{"compound": "Bi2LaO4Cl", "space_group": "P4/mmm", "system": "+0.75% shear, axes [110] and [001]", "method": "DFT-r2SCAN", "harmonic mean of the directional hole effective masses [m_e]": 1.043, "energy relative to the unstrained structure [meV atom⁻¹]": 0.039, "shear stress [GPa]": 0.098}
{"compound": "K2LiVS4", "space_group": "Fddd", "system": "-2% biaxial strain in the (001) plane", "method": "PBEsol+U", "harmonic mean of the directional hole effective masses [m_e]": 1.663}
{"compound": "InCdAlO4", "space_group": "R3m", "method": "DFT (LDA)", "harmonic mean of the directional hole effective masses [m_e]": 2.414}
{"compound": "SnBaF6", "space_group": "R-3", "method": "DFT-r2SCAN", "remark": "doubtful", "harmonic mean of the directional hole effective masses [m_e]": 6.155}
{"compound": "cubic perovskite SnPbO3", "method": "DFT-PBE", "remark": "doubtful", "harmonic mean of the directional hole effective masses [m_e]": 1.496}
{"compound": "CsAuAgCl3", "space_group": "Ama2", "method": "DFT-r2SCAN", "remark": "doubtful", "harmonic mean of the directional hole effective masses [m_e]": 2.866}
{"compound": "Ti2ZrSrBa2O9", "space_group": "Cmmm", "method": "rSCAN", "remark": "doubtful", "harmonic mean of the directional hole effective masses [m_e]": 1.286}
{"compound": "Ge2Si", "space_group": "Pmn21", "method": "DFT (LDA)", "harmonic mean of the directional hole effective masses [m_e]": 0.115}
{"compound": "BaCaHf2O6", "space_group": "P4/mmm", "system": "on the lattice of BaPbHf2O6", "method": "DFT-PBEsol", "remark": "doubtful", "harmonic mean of the directional hole effective masses [m_e]": 1.216}
{"compound": "SnSrCa2F8", "space_group": "P4mm", "method": "PBE+D3(BJ)", "harmonic mean of the directional hole effective masses [m_e]": 1.702}
{"compound": "monoclinic HfO2", "space_group": "P21/c", "system": "+2.4% biaxial strain in the (001) plane, other dimensions held", "method": "DFT-r2SCAN", "harmonic mean of the directional hole effective masses [m_e]": 2.322, "mean biaxial stress (tension positive) [GPa]": 12.45}
{"compound": "Pb2TiSnO6", "space_group": "Pmm2", "system": "at 6 GPa", "method": "DFT-PBEsol", "harmonic mean of the directional hole effective masses [m_e]": 0.520}
{"compound": "ZrHfP2Cl2", "system": "two-dimensional (2D) nanosheet", "method": "DFT-PBE", "remark": "doubtful: the result may have an error that comes from the set-up or the analysis", "harmonic mean of the directional hole effective masses [m_e]": 8.203}
{"compound": "H12CuSnN2O6", "space_group": "P-1", "system": "+3% (100) biaxial strain, out-of-plane dimension fixed", "method": "rev-vdW-DF2", "remark": "doubtful", "harmonic mean of the directional hole effective masses [m_e]": 4.029}
{"compound": "ZnSnS2", "space_group": "R3m", "system": "at the lattice parameters of SnZnSe2", "method": "DFT (LDA)", "harmonic mean of the directional hole effective masses [m_e]": 0.755}
{"compound": "TiZr3O8", "space_group": "I-42m", "system": "ε_biax = +0.75% in the (001) plane", "method": "DFT-PBE", "remark": "doubtful", "harmonic mean of the directional hole effective masses [m_e]": 1.737}
{"compound": "Pb4GeSeTe4", "space_group": "R3m", "system": "ε_biax = +0.8% in the (0001) plane", "method": "DFT-PBEsol", "remark": "doubtful", "harmonic mean of the directional hole effective masses [m_e]": 0.101}
{"compound": "Sr2PbZrO6", "space_group": "Fm-3m", "system": "at 7.5 GPa", "method": "DFT-r2SCAN", "harmonic mean of the directional hole effective masses [m_e]": 0.660}
{"compound": "As2Se3", "system": "two-dimensional (2D) nanosheet, at the lattice parameters of As2S3", "method": "DFT-PBE", "harmonic mean of the directional hole effective masses [m_e]": 0.413}
{"compound": "AlGaPSb", "space_group": "I-4m2", "method": "DFT-PBEsol", "harmonic mean of the directional hole effective masses [m_e]": 0.140, "isotropic shear modulus μ (Hill approximation) [GPa]": 37.38, "Young's modulus (Voigt–Reuss–Hill average) [GPa]": 94.34, "largest normal-mode wavenumber at the simulation cell's Brillouin-zone center [cm⁻¹]": 381.3, "energy relative to the Pmm2 ordering [meV atom⁻¹]": -0.400, "polycrystalline Poisson's ratio ν (Hill average)": 0.262}
{"compound": "Ge8SSe4Te3", "space_group": "Pm", "system": "uniaxial strain ε = +3% along [010]", "method": "DFT-r2SCAN", "harmonic mean of the directional hole effective masses [m_e]": 0.274}
{"compound": "ZnPbTe2", "space_group": "R3m", "method": "RPBE", "harmonic mean of the directional hole effective masses [m_e]": 0.437}
{"compound": "InAuCl4", "space_group": "C2/m", "method": "PBE+D3(BJ)", "remark": "doubtful", "harmonic mean of the directional hole effective masses [m_e]": 3.661}
{"compound": "La5YO9", "space_group": "P3m1", "system": "+2.25% shear strain between [0001] and [1-100]", "method": "DFT-PBE", "remark": "doubtful", "harmonic mean of the directional hole effective masses [m_e]": 4.325}